Calculated properties

r²SCAN+rVV10 run on freestanding Hf0.5Zr0.5O2 membrane with (101) faces and 5 cation layers, derived from the tetragonal P42/nmc polymorph, 6 H2O adsorbed on each side of the slab per 45 Å² cell, Hf and Zr on alternating planes, indexed to a 3.6 × 3.6 × 5.2 Å bulk cell (remark: not checked against measurements; some molecules are loosely bound and turn easily; sensitive to the arrangement of H) finished: mean bond length of OH with 3 nearest-neighbour cations at the face of lower vacuum energy = 2.35 Å, average net Bader charge of OH with 3 cation neighbors at the lower-vacuum-level surface = -0.72 e, mean Bader charge of H2O bound to no cations (at the face with the lower vacuum level) = 0.00 e, average bond length of 1-fold cation-coordinated H2O at the termination with the lower vacuum level = 2.53 Å, ⟨q_Bader⟩ for H2O coordinated by 1 cation on the lower-E_vac surface = -0.02 e
r²SCAN+rVV10 run on a free-standing (101) film of 8 cation layers cut from polar orthorhombic (Pca21) ZrO2, polar axis c, with 1 H2O taken up on each face per 37 Å² cell (remark: not checked against measurements; it may have no barrier to the lower form; only metastable) finished: avg. OH–cation bond length (CN 3, positive polar face) = 2.31 Å, average Bader charge of OH coordinated to 3 cations on the positively polarized surface = -0.72 e